| formula | case | functional | remark | result |
|---|---|---|---|---|
| gaseous Ni(CO)(CNMe) | name: carbonyl(methyl isocyanide)nickel | G0W0@ωB97X-D3(BJ)//ωB97X-D3(BJ) | not checked against measurements | negative of the energy of occupied level 7 relative to vacuum, counted from the highest, degenerate levels grouped 15.0 eV; negative of the energy of occupied level 8 relative to vacuum, counted from the highest, degenerate levels grouped 17.0 eV; negative of the energy of occupied level 9 relative to vacuum, counted from the highest, degenerate levels grouped 18.1 eV; negative of the energy of occupied level 10 relative to vacuum, counted from the highest, degenerate levels grouped 19.1 eV; negative of the energy of occupied level 11 relative to vacuum, counted from the highest, degenerate levels grouped 25.5 eV; negative of the energy of occupied level 12 relative to vacuum, counted from the highest, degenerate levels grouped 30.4 eV |
| gaseous Re(OH)4 | name: tetrahydroxorhenium | G0W0@ωB97X-D3(BJ)//ωB97X-D3(BJ) | not checked against measurements | negative of the energy of occupied level 7 relative to vacuum, counted from the highest, degenerate levels grouped 12.8 eV; negative of the energy of occupied level 8 relative to vacuum, counted from the highest, degenerate levels grouped 13.1 eV; negative of the energy of occupied level 9 relative to vacuum, counted from the highest, degenerate levels grouped 13.3 eV; negative of the energy of occupied level 10 relative to vacuum, counted from the highest, degenerate levels grouped 14.9 eV; negative of the energy of occupied level 11 relative to vacuum, counted from the highest, degenerate levels grouped 15.2 eV; negative of the energy of occupied level 12 relative to vacuum, counted from the highest, degenerate levels grouped 16.5 eV |
| gaseous W(C2Me2)(CO)4 | name: (2-butyne)tetracarbonyltungsten | G0W0@ωB97X-D3(BJ)//ωB97X-D3(BJ) | not checked against measurements | negative of the energy of occupied level 7 relative to vacuum, counted from the highest, degenerate levels grouped 14.4 eV; negative of the energy of occupied level 8 relative to vacuum, counted from the highest, degenerate levels grouped 14.6 eV; negative of the energy of occupied level 9 relative to vacuum, counted from the highest, degenerate levels grouped 14.7 eV; negative of the energy of occupied level 10 relative to vacuum, counted from the highest, degenerate levels grouped 15.0 eV; negative of the energy of occupied level 11 relative to vacuum, counted from the highest, degenerate levels grouped 15.0 eV; negative of the energy of occupied level 12 relative to vacuum, counted from the highest, degenerate levels grouped 15.1 eV |
| gaseous OtBu | name: tert-butoxyl radical | G0W0@ωB97X-D3(BJ)//ωB97X-D3(BJ) | not checked against measurements | negative of the energy of occupied level 7 relative to vacuum, counted from the highest, degenerate levels grouped 13.5 eV; negative of the energy of occupied level 8 relative to vacuum, counted from the highest, degenerate levels grouped 13.6 eV; negative of the energy of occupied level 9 relative to vacuum, counted from the highest, degenerate levels grouped 13.6 eV; negative of the energy of occupied level 10 relative to vacuum, counted from the highest, degenerate levels grouped 14.4 eV; negative of the energy of occupied level 11 relative to vacuum, counted from the highest, degenerate levels grouped 14.7 eV; negative of the energy of occupied level 12 relative to vacuum, counted from the highest, degenerate levels grouped 15.5 eV |
| gaseous MoH2Cl4 | name: tetrachlorodihydridomolybdenum | G0W0@ωB97X-D3(BJ)//ωB97X-D3(BJ) | not checked against measurements | negative of the energy of occupied level 7 relative to vacuum, counted from the highest, degenerate levels grouped 14.0 eV; negative of the energy of occupied level 8 relative to vacuum, counted from the highest, degenerate levels grouped 14.0 eV; negative of the energy of occupied level 9 relative to vacuum, counted from the highest, degenerate levels grouped 14.2 eV; negative of the energy of occupied level 10 relative to vacuum, counted from the highest, degenerate levels grouped 14.9 eV; negative of the energy of occupied level 11 relative to vacuum, counted from the highest, degenerate levels grouped 15.3 eV; negative of the energy of occupied level 12 relative to vacuum, counted from the highest, degenerate levels grouped 25.0 eV |
| gaseous Ti(NMe2)(OH) | name: (dimethylamido)(hydroxo)titanium | G0W0@ωB97X-D3(BJ)//ωB97X-D3(BJ) | not checked against measurements | negative of the energy of occupied level 7 relative to vacuum, counted from the highest, degenerate levels grouped 13.9 eV; negative of the energy of occupied level 8 relative to vacuum, counted from the highest, degenerate levels grouped 15.0 eV; negative of the energy of occupied level 9 relative to vacuum, counted from the highest, degenerate levels grouped 15.5 eV; negative of the energy of occupied level 10 relative to vacuum, counted from the highest, degenerate levels grouped 15.5 eV; negative of the energy of occupied level 11 relative to vacuum, counted from the highest, degenerate levels grouped 16.2 eV; negative of the energy of occupied level 12 relative to vacuum, counted from the highest, degenerate levels grouped 19.9 eV |
| gaseous Hf(SH)2 | name: bis(sulfanyl)hafnium | G0W0@ωB97X-D3(BJ)//ωB97X-D3(BJ) | not checked against measurements | negative of the energy of occupied level 7 relative to vacuum, counted from the highest, degenerate levels grouped 21.9 eV; negative of the energy of occupied level 8 relative to vacuum, counted from the highest, degenerate levels grouped 22.4 eV |
| gaseous Si3Cl8 | name: octachlorotrisilane | G0W0@ωB97X-D3(BJ)//ωB97X-D3(BJ) | - | negative of the energy of occupied level 7 relative to vacuum, counted from the highest, degenerate levels grouped 13.3 eV; negative of the energy of occupied level 8 relative to vacuum, counted from the highest, degenerate levels grouped 14.5 eV; negative of the energy of occupied level 9 relative to vacuum, counted from the highest, degenerate levels grouped 14.6 eV; negative of the energy of occupied level 10 relative to vacuum, counted from the highest, degenerate levels grouped 15.0 eV; negative of the energy of occupied level 11 relative to vacuum, counted from the highest, degenerate levels grouped 17.1 eV; negative of the energy of occupied level 12 relative to vacuum, counted from the highest, degenerate levels grouped 18.0 eV |
| gaseous Si(CH2tBu)Cl3 | name: trichloro(neopentyl)silane | G0W0@ωB97X-D3(BJ)//ωB97X-D3(BJ) | - | negative of the energy of occupied level 7 relative to vacuum, counted from the highest, degenerate levels grouped 12.7 eV; negative of the energy of occupied level 8 relative to vacuum, counted from the highest, degenerate levels grouped 13.4 eV; negative of the energy of occupied level 9 relative to vacuum, counted from the highest, degenerate levels grouped 14.2 eV; negative of the energy of occupied level 10 relative to vacuum, counted from the highest, degenerate levels grouped 14.3 eV; negative of the energy of occupied level 11 relative to vacuum, counted from the highest, degenerate levels grouped 14.5 eV; negative of the energy of occupied level 12 relative to vacuum, counted from the highest, degenerate levels grouped 14.9 eV |